DFT results

adsorbate-free Cu(111) surface, ordered monolayer of the amine C8H19N (R-NH2 → RNH2*, R = octyl), 3.64 molecules/nm², 1 per cell by r2SCAN+rVV10 on rev-vdW-DF2 geometries (remark: this kind of calculation missed its lab check; such changes were mostly too negative) => work function difference (coated minus uncoated) -2.49 eV